Simulation summary

beta-Ga2O3 [C2/m], Mo on Ga's site, on the Ga site with 4 O neighbours at a mean 1.84 Å, net spin 0 μB at charge +3 and 1 μB at charge +2, in a metastable form at charge +2; HSE06 + one-dimensional multiphonon theory (remark: the host also self-traps holes; the repulsion is overstated; such values missed their lab check badly, and real capture can be far faster); direct multiphonon hole capture cross-section at 300 K, charge state +2: 1.4e-24 cm²; direct multiphonon hole capture cross-section at 450 K, charge state +2: 3e-23 cm²; direct multiphonon hole capture coefficient at 300 K for the defect in charge state +2: 8.7e-18 cm³/s
adsorbed SiH₃SiH₂ on the Si-terminated (101̄2) surface of NbSi₂ at a preadsorbed Si coverage of 13.7 atoms nm⁻², lateral cell area: 1.53 nm²; r2SCAN+rVV10//rev-vdW-DF2 (remark: the same calculation in rev-vdW-DF2 missed its lab check on clean surfaces; an adsorbed state may be short-lived; the layer has a lower arrangement that the search missed; the clean surface was searched harder than the layer); shift in adsorption energy vs. the clean surface (positive if weaker): 0.67 eV
single-layer MoS₂ loaded with 5.7 nm⁻² of added O, recoil ejection of S from the surface, kick along the outward normal to the S atom, which has 2 S-Mo and 1 S-S bonds to the surface and lies 4.55 Å below the highest atom, 1.40 nm² cell at 0 K, one trajectory after a recoil of 6.802 eV; r2SCAN molecular dynamics; restoring force on the sulfur atom at t = 96.85 fs: 0.10 eV/Å; restoring force on the sulfur atom at t = 117.7 fs: 0.08 eV/Å; restoring force on the sulfur atom at t = 138.7 fs: 0.05 eV/Å
alpha-quartz GeO₂, Mg(Ge) center, net spin moment: 1 μB for charge +1, 0 μB for charge 0; HISS (remark: it has rearranged away from the named sites; the same atoms are lower as another defect; such barriers missed their lab check, and real ones can be far lower); classical activation energy for electron capture at charge +1, from the CC diagram: 1.56 eV; Marcus-theory energy barrier to electron capture, initial charge +1: 1.59 eV; hole capture barrier from Marcus theory (initial charge state 0): 0.11 eV